Simulation summary

MgCd2ZnTe4 in I-4 by HSE06+D3 -> ΔHf -0.60 eV per atom
α-BeO4S by HSE06 -> theoretical band gap 9.14 eV
triclinic La2O9W2 by r2SCAN -> ε_elec from r2SCAN 4.54
Au4Si4Th3 in Immm by r2SCAN -> mean atomic volume 20.8 Å3/atom
BaMg2 in P63/mmc, (10-12) surface by r2SCAN -> specific surface energy 0.57 J/m2
AlGe2O7Sm in P2_1/c by HSE06 (remark: 4f levels left out) -> theoretical direct band gap 5.70 eV, theoretical electronic band gap Eg with SOC included 5.44 eV
B2CdO6Ti in R-3 by r2SCAN -> magnetization M 0.00 μB/atom
(51-1)-oriented Co2Ni5 surface in C2/c by r2SCAN+rVV10 -> WF 4.88 eV
(111)-oriented face-centered cubic Co surface, slab: large by r2SCAN -> energy of oxygen adsorption with the regularized-restored SCAN (r²SCAN) functional -0.302 eV
AlCdSSb in Pca2_1, neutral V(S) defect, S-rich by r2SCAN+rVV10 -> defect formation energy 3.38 eV
(112)-oriented AcAu3Si surface in I4mm by r2SCAN (remark: on the Si side of (112), with the saddle 0.43 eV below the gas) -> DFT-r2SCAN reaction barrier for H2O dissociation starting from the free molecule and clean surface 0.00 eV
Hf2InMo in P4/mmm by r2SCAN+rVV10 -> shear elastic modulus 63 GPa, Young's modulus E 164 GPa
(010)-oriented B3MoTa surface in Cmcm by the study of adsorption in HSE06 (starting from r2SCAN's structures) -> HSE06 adsorption energy of S -1.87 eV
Mg15Th in P-6m2, Fe(i) defect by r2SCAN -> ΔV on adding one Fe atom 10.4 Å^3, net cell magnetic moment change ΔM for one added Fe atom 1.37 μB
Al20MoO48Y11 in F222 by r2SCAN -> largest atom-resolved magnetic moment 1.86 μB, saturation magnetization 0.04 T
Gd5Ru2O12 in C2/m by r2SCAN -> D_calc 7.59 g/cm3, ΔE vs. competing phases -27 meV/atom, cohesive energy of the solid 6.44 eV per atom
GaMn3N in Pm-3m by r2SCAN -> shear elastic modulus 68 GPa, Young's modulus E 169 GPa
Er3CuGa3 in C2/m, (20-1) surface by r2SCAN -> WF 3.17 eV
(10-14)-oriented ilmenite-type MgO3Ti surface by PBEsol -> ionization energy 6.93 eV
Ni3Si in I4/mmm by r2SCAN -> ΔHf -0.39 eV per atom; vs experimental value: Ni3Si (Pm-3m): formation enthalpy -149 kJ/mol (298 K)
In2(N2H6)F8·2H2O in P-1 by HSE06 -> theoretical direct band gap 7.25 eV
GeIrSe in P21/c by r2SCAN+rVV10 -> mean atomic volume 17.9 Å3/atom
Ni2Te3V in P2_1/m by r2SCAN -> D_calc 6.60 g/cm3, ΔE vs. competing phases -14 meV/atom, cohesive energy of the solid 3.82 eV per atom, DOS at EF 0.40 per eV per atom
(010)-oriented BiRbTe3Zn surface in Cmcm by r2SCAN+rVV10 (remark: about 1.6 eV more on a face of like energy) -> semi-local DFT electron affinity (EA) 2.72 eV, semilocal ionisation potential IP = E_vac − EV 3.32 eV